Computed values

crystal	space group	system	theory	remark	result
SiO2 film on (11-20)-oriented 4H-SiC	-	O atom (bonded to 1 C at 1.48 Å and 1 Si at 1.70 Å with an angle of 119°; 2.6 Å from the defect's centre; 0.9 Å into the amorphous SiO2 from the interface) at an O vacancy (charge 0; 3.1 Å into the amorphous SiO2 from the interface) in a stack	PBEsol ΔSCF on HSE06 geometries	atoms' shifts narrowly missed their lab check; one small model of the interface	O 1s core-level shift (CLS) referenced to the same atom in the defect-free cell -0.20 eV; initial-state contribution to the O 1s core-level shift relative to the same atom without the defect -0.01 eV; final-state (screening) contribution to the O 1s binding energy shift relative to the same atom in the defect-free structure -0.19 eV
amorphous In-Ga mixed oxide with a molar In-to-Ga ratio of 1:5	-	O atom (bonded to 2 In and 1 Ga; 3.18 Å from the defect) at an O vacancy holding one H (charge +1; as H on metal; the missing O was bonded to 1 In and 2 Ga; nearest metals Ga at 2.0 Å, In at 2.1 Å, Ga at 3.0 Å, Ga at 3.1 Å and Ga at 3.6 Å)	r²SCAN	not checked against measurements; a learned potential made the glass; without the cell's charged background, about 0.2 eV higher per unit of positive charge; with the core hole its sign may differ	O 1s binding energy shift in the initial-state approximation, relative to the O mean in the pristine film -0.05 eV; ΔEB(O 1s, initial state) with respect to the same site in the defect-free cell 0.21 eV
amorphous In-Ga mixed oxide with a molar In-to-Ga ratio of 1:1	-	In atom (bonded to 6 O; 3.64 Å from the defect) at an O vacancy holding two H (charge +2; as one H on metal and a hydroxyl; the missing O was bonded to 3 In and 1 Ga; nearest metals In at 2.0 Å, In at 2.2 Å, Ga at 2.4 Å, In at 2.8 Å and In at 3.8 Å)	HSE06 on r²SCAN geometries	such values missed their lab check, which had only other elements; a learned potential made the glass	nuclear quadrupole interaction constant C_Q(¹¹⁵In) -313 MHz
α-quartz SiO2(10-10) with 7.6 vicinal OH/nm²	-	Ga atom (bonded to 3 C, and to O of the surface) of intact adsorbed GaMe3, surface coverage 0.76 nm⁻²	HSE06 ΔSCF on r²SCAN+rVV10 geometries	not checked against measurements	Ga 2p3/2 core-level shift (CLS) from gallium coordinated to 3 C in an isolated GaMe3 molecule -1.13 eV
diffusion of the pair of substitutional Cl and a vacancy on N sites along the Σ7 (21-30) twin boundary in WC-type TaN	-	-	r²SCAN	not checked against measurements; not relaxed in its magnetic state	excess migration barrier over bulk for the easiest direction -0.36 eV; migration barrier in the easiest direction minus the bulk's, plus the segregation energy -5.77 eV
4H-SiC	P63mc	F on C's site next to Sc on Si's site, 4H polytype, charge +2, on the C site with 4 Si at 1.88 to 1.90 Å and the Si site with 4 C at 1.88 to 1.89 Å, atom: Sc with 3 C at 2.08 to 2.14 Å and 1 F at 2.09 Å, part of the defect	HSE06 ΔSCF on r²SCAN geometries	such values missed their lab check, which had only other elements	Sc 2p XPS chemical shift vs. Sc on the Si site (q = -1) 2.04 eV
clean Si0.5Ge0.5(100)-p(2×2) with buckled dimers	-	N atom (bonded to H and 2 Si, and to Si of the surface) of intact adsorbed SiMe3(NHSiMe3), surface coverage 0.82 nm⁻²	r²SCAN on r²SCAN+rVV10 geometries	one random arrangement of the alloy	Bader charge on N in the ground state -2.00 e; Bader charge of N with the core hole (hole charge included) -1.66 e; screening electrons gained by the adsorbate with the core hole (Bader count, which overstates charge transfer) 0.23
aqueous oxidation of the Si-Si bond of SiF3-SiH2CH3 (a cluster model of carbon-doped silicon) by H2O2	-	1 M etchant, +3 explicit H2O, multi-step oxidation	ωB97M-V/SMD//B3LYP-D4	this method missed its lab check; in ωB97M-V/SMD it lies below a neighboring minimum, so is no barrier from that side	ΔG‡(TS1) vs. separated reactants (Si–O formation + H transfer, 25 °C) 38.1 kJ mol⁻¹
gas-phase formation of Ta(CH3)3I2 and HCl from Ta(CH3)3ClI and HI by protonolysis	-	-	r²SCAN-D4//ωB97X-D3(BJ)	the same calculation in ωB97M-V missed its lab check on transition metals' reaction enthalpies	reaction enthalpy ΔHr (298 K) 25.2 kJ mol⁻¹
a-InGaZnO (In:Ga:Zn = 1:3:2)	-	Ga atom (bonded to 4 O; 3.54 Å from the defect) at an O vacancy with one H 2.5 Å away (charge -1; as H on metal; the missing O was bonded to 2 In, 1 Ga and 1 Zn; the metals nearest to the vacant site are In at 1.8 Å, In at 1.9 Å, Ga at 2.3 Å, Zn at 2.5 Å and Zn at 3.7 Å)	r²SCAN	such values missed their lab check; a learned potential made the glass; metals trap two of the electrons, and in HSE06 such forms are almost never as stable as charge +1	⁷¹Ga quadrupolar coupling constant C_Q -8.8 MHz; electric-field-gradient (EFG) asymmetry η 0.80
amorphous Ga-Zn mixed oxide with a molar Ga-to-Zn ratio of 1:1	-	Ga atom (bonded to 4 O at 1.80 to 1.91 Å), defect-free quenched configuration #8	r²SCAN	such values missed their lab check; a learned potential made the glass	⁷¹Ga quadrupolar coupling constant C_Q 17.8 MHz; electric-field-gradient (EFG) asymmetry η 0.47
single Mg adatom supported on a MoTe2 monolayer sheet	-	-	transition-state theory on HSE06//r²SCAN+rVV10 with r²SCAN+rVV10's prefactor	the same calculation in r2SCAN+rVV10 missed its lab check on barriers; only a scale, as the barrier is under 3 kT	k_hop per path along the easiest direction (T = 25 °C) 7.1e+11 s⁻¹; k_hop per path along the easiest direction (T = 100 °C) 9.7e+11 s⁻¹; k_hop per path along the easiest direction (T = 250 °C) 1.4e+12 s⁻¹; k_hop per path along the easiest direction (T = 400 °C) 1.7e+12 s⁻¹
bare tetragonal W2N(001), of the β-Mo2N type	-	etch step *NH + HCl(g) → Cl (on 2 W) + *NH-H (HCl splitting its H-Cl bond; once the site has reacted with 1 HCl), 1.46 nm² supercell	r²SCAN+rVV10	not checked against measurements; a barrierless path may exist; a higher saddle may lie on the way; a lower path may exist; its electronic state is in doubt; the reference surface relaxed to a lower form; the saddle covers only a later part of the step; the surface is metastable, as it has a lower form	ΔE‡ relative to the initial state 1.58 eV
interstitial O near the interface of SiO2 on the polar faces of GaN	-	3.0 Å into the GaN from interface 1, the Ga face, (0001), of GaN against SiO2, bonded to 4 Ga at charge +2, bonded to 3 Ga + 1 N at charge 0, Fermi level at the VBM of GaN, against O2 molecules	r²SCAN	one site in one model; includes a wider rearrangement of the stack; the defect moves or rebonds away from this site; not checked against measurements	ΔEf, charge state +2 -1.29 eV; ΔEf, charge state +1 -0.43 eV
bond scission in adsorbed SiCl3F yielding SiCl3* + F* on the Si/Ti-terminated (131) plane of the C54 polymorph of TiSi2 (Miller indices for a < b < c)	-	-	rev-vdW-DF2	not checked against measurements	reaction energy at infinite separation of the adsorbed species -2.08 eV
gas-phase dissociative electron attachment e⁻ + Ge(dmae)2 → Ge(dmae)⁻ (rearranged) + dmae	-	dmae: 2-dimethylaminoethoxo	B2GP-PLYP-D3(BJ)//ωB97X-D3(BJ)	not checked against measurements	thermochemical onset at 0 K 4.21 eV